Computed values

Task: estimate the LDA result for trigonal MoTiSe₂Te₂ (P3m1) (remark: doubtful).
Answer: mean density of states in a window of roughly ±0.2 eV centred on E_F 0.416 states/eV per atom

Task: estimate the r2SCAN+rVV10 result for MoSi2-type Ti2Pd (I4/mmm).
Answer: mean density of states in a window of roughly ±0.2 eV centred on E_F 0.574 states/eV per atom and Fermi velocity averaged over the Fermi surface 4.490 10⁵ m/s

Q: What does PW91 give for hexagonal PtMo (P6̄m2)?
A: The mean density of states in a window of roughly ±0.2 eV centred on E_F is 0.755 states/eV per atom and the Fermi velocity averaged over the Fermi surface is 5.716 10⁵ m/s.

Q: What does revPBE give for ZrNbN2 (Pmm2) (on the lattice of TaNbN2)?
A: The mean density of states in a window of roughly ±0.2 eV centred on E_F is 0.466 states/eV per atom and the Fermi velocity averaged over the Fermi surface is 3.701 10⁵ m/s.

Task: estimate the LDA result for trigonal SnGe₆Pb (P3m1).
Answer: mean density of states in a window of roughly ±0.2 eV centred on E_F 0.127 states/eV per atom

Task: estimate the PBEsol result for VNbO4 (Cmmm) (-2% uniaxial strain along [100]).
Answer: mean density of states in a window of roughly ±0.2 eV centred on E_F 0.646 states/eV per atom, spin polarisation near the Fermi level 85.38 %, maximum local spin moment 1.521 μ_B, strain energy 6.808 meV atom⁻¹ and stress along the uniaxial loading direction (positive for tension) -8.722 GPa

Task: estimate the PBEsol result for PdNiSi2 (Pmc21) (+2% biaxial strain in the (100) plane).
Answer: mean density of states in a window of roughly ±0.2 eV centred on E_F 0.302 states/eV per atom, strain energy 4.648 meV atom⁻¹ and average in-plane stress (σ_xx + σ_yy)/2 (tensile > 0) 1.553 GPa

Task: estimate the PBE result for AlP (R-3m).
Answer: mean density of states in a window of roughly ±0.2 eV centred on E_F 0.437 states/eV per atom and Fermi velocity averaged over the Fermi surface 14.02 10⁵ m/s

Q: What does PBEsol+SOC give for orthorhombic WTa (Cmmm) (uniaxial [010] strain of -4.5%, laterally clamped)?
A: The mean density of states in a window of roughly ±0.2 eV centred on E_F is 0.678 states/eV per atom and the Fermi velocity averaged over the Fermi surface is 6.798 10⁵ m/s.

Task: estimate the PBE result for TiAl (P-6m2) (-2% biaxial strain in the (0001) plane).
Answer: mean density of states in a window of roughly ±0.2 eV centred on E_F 1.139 states/eV per atom, Fermi velocity averaged over the Fermi surface 3.089 10⁵ m/s, strain energy 8.088 meV atom⁻¹ and average in-plane stress (σ_xx + σ_yy)/2 (tensile > 0) -4.335 GPa

Q: What does PBE give for monoclinic Sn₂Mn₃V₃ (Pm) (uniaxial strain ε = -2% along [010]) (remark: doubtful)?
A: The mean density of states in a window of roughly ±0.2 eV centred on E_F is 0.695 states/eV per atom, the spin polarisation near the Fermi level is 11.32 % and the maximum local spin moment is 2.239 μ_B.

Task: estimate the PBEsol result for hexagonal Sn₂Ba₂Se₃Te₃ (P6̄m2) (at a pressure of 2 GPa) (remark: doubtful).
Answer: mean density of states in a window of roughly ±0.2 eV centred on E_F 0.345 states/eV per atom

Q: What does PBE+D3(BJ) give for bcc Cu?
A: The mean density of states in a window of roughly ±0.2 eV centred on E_F is 0.303 states/eV per atom, the Fermi velocity averaged over the Fermi surface is 10.95 10⁵ m/s and the energy relative to the face-centred cubic (fcc) structure is 34.11 meV atom⁻¹.

Q: What does WC give for Z-phase CrNbN (ε_biax = +2.4% in the (001) plane)?
A: The mean density of states in a window of roughly ±0.2 eV centred on E_F is 0.456 states/eV per atom.

Q: What does PBE give for B2 RuAl (Pm-3m) (+2% uniaxial strain along [111])?
A: The mean density of states in a window of roughly ±0.2 eV centred on E_F is 0.824 states/eV per atom, the Fermi velocity averaged over the Fermi surface is 5.368 10⁵ m/s, the strain energy is 4.833 meV atom⁻¹ and the stress along the uniaxial loading direction (positive for tension) is 5.679 GPa.

Q: What does PBE+D3 give for rhombohedral B₂Al₂Sb₃As (R3m)?
A: The mean density of states in a window of roughly ±0.2 eV centred on E_F is 0.088 states/eV per atom.

Q: What does LAK give for orthorhombic Ta₃As₅ (Pmmm)?
A: The mean density of states in a window of roughly ±0.2 eV centred on E_F is 0.511 states/eV per atom.

Task: estimate the r2SCAN+rVV10 result for Nb2SSe3 (P3m1).
Answer: mean density of states in a window of roughly ±0.2 eV centred on E_F 0.873 states/eV per atom

Task: estimate the PBE result for orthorhombic PtW (Pmma).
Answer: mean density of states in a window of roughly ±0.2 eV centred on E_F 0.668 states/eV per atom, Fermi velocity averaged over the Fermi surface 3.886 10⁵ m/s, Hill shear modulus 148.4 GPa, Young's modulus E in the Hill approximation 382.2 GPa, VRH Poisson's ratio 0.287 and polycrystalline longitudinal sound velocity 4.958 km s⁻¹

Task: estimate the r2SCAN+SOC result for rhombohedral Sb₂Ga₃N₅ (R3m).
Answer: mean density of states in a window of roughly ±0.2 eV centred on E_F 0.157 states/eV per atom

Task: estimate the PBE result for trigonal GaAuSe₂ (P3m1).
Answer: mean density of states in a window of roughly ±0.2 eV centred on E_F 0.272 states/eV per atom

Q: What does LDA give for monoclinic In₃Cu₂ (C2/m) (at a pressure of 7.5 GPa)?
A: The mean density of states in a window of roughly ±0.2 eV centred on E_F is 0.326 states/eV per atom.

Task: estimate the PBE result for a 2D sheet of NbSSe.
Answer: mean density of states in a window of roughly ±0.2 eV centred on E_F 0.898 states/eV per atom

Task: estimate the PBE+D3(BJ) result for hexagonal ReHfS₂Se₂ (P6̄m2) (keeping the MoReS₂Se₂ lattice).
Answer: mean density of states in a window of roughly ±0.2 eV centred on E_F 0.710 states/eV per atom

Task: estimate the PBE result for cubic SnNb₃.
Answer: mean density of states in a window of roughly ±0.2 eV centred on E_F 1.449 states/eV per atom

Task: estimate the PBEsol result for monoclinic InPd₂Sr₂ (C2/c) (ε_biax = +1.5% in the (100) plane).
Answer: mean density of states in a window of roughly ±0.2 eV centred on E_F 0.439 states/eV per atom, strain energy 2.835 meV atom⁻¹ and average in-plane stress (σ_xx + σ_yy)/2 (tensile > 0) 1.207 GPa

Task: estimate the PBEsol result for Nb4CN3 (Pmm2).
Answer: mean density of states in a window of roughly ±0.2 eV centred on E_F 0.392 states/eV per atom

Q: What does r2SCAN give for Co2IrPd2Si5 (P4mm) (at 9 GPa)?
A: The mean density of states in a window of roughly ±0.2 eV centred on E_F is 0.493 states/eV per atom.

Task: estimate the PBEsol result for orthorhombic MoCrN₂ (Pmm2).
Answer: mean density of states in a window of roughly ±0.2 eV centred on E_F 0.613 states/eV per atom and Fermi velocity averaged over the Fermi surface 3.588 10⁵ m/s

Task: estimate the r2SCAN result for orthorhombic Ti₃WSi₄ (Pmm2) (at a pressure of 4 GPa).
Answer: mean density of states in a window of roughly ±0.2 eV centred on E_F 0.429 states/eV per atom

Q: What does PBE give for Pt2Ni2GeSi3 (Pm)?
A: The mean density of states in a window of roughly ±0.2 eV centred on E_F is 0.278 states/eV per atom.

Task: estimate the BLYP result for hexagonal CuTi (P6̄m2).
Answer: mean density of states in a window of roughly ±0.2 eV centred on E_F 1.201 states/eV per atom and Fermi velocity averaged over the Fermi surface 2.663 10⁵ m/s